Computed values

| formula | symmetry | system | functional | total spin-up minus spin-down population of the C atoms [electrons] | total spin-up minus spin-down population of the Mg atoms [electrons] | total spin-up minus spin-down population of the P atoms [electrons] | total spin-up minus spin-down population of the Si atoms [electrons] |
|---|---|---|---|---|---|---|---|
| 4H-silicon carbide | P6_3mc | P_C–Mg_Si center, 4H polytype, charge +1, spin 1, on the quasi-cubic site of C and the quasi-cubic site of Si, about Cs symmetry | r2SCAN on HSE06 geometries | 1.70 | 0.09 | 0.12 | 0.09 |